Calculated properties

Lu3FeO6 (space group No. 36), in the La3FeO6 lattice by r²SCAN => mean distance to the nearest neighbour 2.102 Å, mean distance from the Lu site to its 7 nearest neighbours 2.506 Å
Mo4IrRhCu2 (space group No. 123), -4.5% (001) biaxial strain, out-of-plane dimension fixed by r²SCAN => mean distance to the nearest neighbour 2.509 Å, shortest distance from Rh to its first shell of neighbours 2.509 Å, longest distance from Rh to its first shell of neighbours 2.705 Å
Hf6RhGa2 (space group No. 189), in the Hf6RhSn2 lattice by r²SCAN => mean distance to the nearest neighbour 2.839 Å, mean distance from the Ga site to its 9 nearest neighbours 2.984 Å
LaPtO4 (space group P-1), on the lattice of LaNiO4 by PBEsol => mean distance to the nearest neighbour 1.838 Å, mean distance from the Pt site to its 4 nearest neighbours 1.917 Å